Q: What does DFT-r2SCAN give for cubic Li-Os-Ga compound LiOsGa₂ [Fm-3m]?
A: The energy of formation is -0.20 eV per atom.

Q: What does DFT-r2SCAN give for cubic copper beryllium arsenide Cu₃Be₄As [Im-3m]?
A: The volume is 10.4 Å³ per atom.

Q: What does DFT-r2SCAN give for monoclinic BLuO₃ [C2/m] (remark: without LO-TO splitting)?
A: The top optical phonon is 1241 cm⁻¹.

Task: estimate the r2SCAN+rVV10 result for TlInS2-III [P63/mmc].
Answer: density 6.71 g/cm³, energy above competing phases -44 meV/atom and cohesive energy 3.50 eV/atom

Q: What does G0W0@r2SCAN, before the exciton give for rhombohedral GaPSi₂ [R3m]?
A: The calculated band gap by G0W0, before the exciton is 1.65 eV.

Task: estimate the DFT-r2SCAN result for tetragonal scandium palladium germanide ScPd₂Ge₂ [I4/mmm].
Answer: calculated band gap 0.00 eV

Task: estimate the the Bethe-Salpeter equation (on r2SCAN's bands, from G0W0's gap) result for Na2Al4O7 [P-31m] (gap: G0W0).
Answer: calculated photon energy of the first bright exciton (counted from G0W0's gap) 6.73 eV

Task: estimate the DFT-r2SCAN result for tetragonal zirconium arsenide ZrAs₂ [P4/nmm].
Answer: phonon-limited resistivity at 300 K along the best direction in r2SCAN 17.81 μΩ cm, ratio of the highest to the lowest resistivity by direction in r2SCAN 5.61, phonon-limited resistivity at 77 K by Ziman's formula in r2SCAN 3.74 μΩ cm, rise of the phonon-limited resistivity with temperature at 300 K in r2SCAN 0.362 % per K, Drude lifetime of the electrons at 300 K in r2SCAN 7.2 fs and plasma energy in r2SCAN 5.27 eV